Simulation summary

When UNb3O10 (Fddd) is calculated with r2SCAN+U, the average QTAIM charge of U is 2.87 e, the average QTAIM charge of Nb is 2.94 e and the average QTAIM charge of O is -1.17 e. We ran r2SCAN+rVV10 on C$_{12}$H$_{13}$N$_3$O$_5$ (P$\bar{1}$, No. 2) and found that its average QTAIM charge of C is 0.21 e, its average QTAIM charge of H is 0.20 e, its average QTAIM charge of O is -0.84 e and its average QTAIM charge of N is -0.29 e. When MgAu6Ge (P4/mmm) is calculated with r2SCAN meta-GGA, the average QTAIM charge of Mg is 1.66 e, the average QTAIM charge of Au is -0.35 e and the average QTAIM charge of Ge is 0.42 e. We ran r2SCAN meta-GGA on the Ba-Sr-Au compound Ba$_5$SrAu$_5$ (C2/m, No. 12) and found that its average QTAIM charge of Ba is 1.11 e, its average QTAIM charge of Sr is 1.39 e and its average QTAIM charge of Au is -1.39 e. When the Y-Fe-Al-Sn compound Y$_3$FeAl$_3$Sn$_2$ (P$\bar{6}$2m, No. 189) is calculated with r2SCAN meta-GGA, the average QTAIM charge of Y is 1.56 e, the average QTAIM charge of Fe is -1.74 e, the average QTAIM charge of Al is 0.35 e and the average QTAIM charge of Sn is -1.99 e. We ran r2SCAN meta-GGA on the Li-Zn-Al compound Li$_5$Zn$_2$Al$_2$ (P$\bar{3}$m1, No. 164) and found that its average QTAIM charge of Li is 0.84 e, its average QTAIM charge of Zn is -1.68 e and its average QTAIM charge of Al is -0.41 e. When TlMnPaSe$_4$ (thallium manganese protactinium selenide) (P2$_1$/m, No. 11) is calculated with r2SCAN+rVV10, the average QTAIM charge of Tl is 0.63 e, the average QTAIM charge of Mn is 1.04 e, the average QTAIM charge of Pa is 2.14 e and the average QTAIM charge of Se is -0.95 e. We ran r2SCAN meta-GGA on Ca2NiPdZn (Imm2) and found that its average QTAIM charge of Ca is 1.31 e, its average QTAIM charge of Ni is -0.92 e, its average QTAIM charge of Pd is -1.34 e and its average QTAIM charge of Zn is -0.36 e. We ran r2SCAN+rVV10 on LiCaUS$_4$ (lithium calcium uranium sulfide) (Imma, No. 74) and found that its average QTAIM charge of Li is 0.91 e, its average QTAIM charge of Ca is 1.51 e, its average QTAIM charge of U is 2.20 e and its average QTAIM charge of S is -1.15 e. We ran r2SCAN meta-GGA on Ca3AsN (Pnma) and found that its average QTAIM charge of Ca is 1.40 e, its average QTAIM charge of As is -2.12 e and its average QTAIM charge of N is -2.06 e. When Y3NiSi3 (Imm2) is calculated with r2SCAN meta-GGA, the average QTAIM charge of Y is 1.60 e, the average QTAIM charge of Ni is -1.09 e and the average QTAIM charge of Si is -1.24 e. When TiFeGe (titanium iron germanide) (I4/mmm, No. 139) is calculated with r2SCAN meta-GGA, the average QTAIM charge of Ti is 1.32 e, the average QTAIM charge of Fe is 0.03 e and the average QTAIM charge of Ge is -1.35 e. We ran r2SCAN meta-GGA on HgOs$_2$F$_{11}$ (mercury osmium fluoride) (C2/m, No. 12) and found that its average QTAIM charge of Hg is 0.93 e, its average QTAIM charge of Os is 2.74 e and its average QTAIM charge of F is -0.58 e. When NpNi$_2$Ge$_2$ (neptunium nickel germanide) (I4/mmm, No. 139) is calculated with r2SCAN meta-GGA, the average QTAIM charge of Np is 1.50 e, the average QTAIM charge of Ni is -0.30 e and the average QTAIM charge of Ge is -0.45 e. We ran r2SCAN meta-GGA on the Sr-Pd-In compound Sr$_3$Pd$_6$In$_2$ (Im$\bar{3}$m, No. 229) and found that its average QTAIM charge of Sr is 1.29 e, its average QTAIM charge of Pd is -0.69 e and its average QTAIM charge of In is 0.20 e. When Sn$_2$SiS$_4$ (Cm, No. 8) is calculated with r2SCAN+rVV10, the average QTAIM charge of Sn is 1.08 e, the average QTAIM charge of Si is 2.67 e and the average QTAIM charge of S is -1.21 e.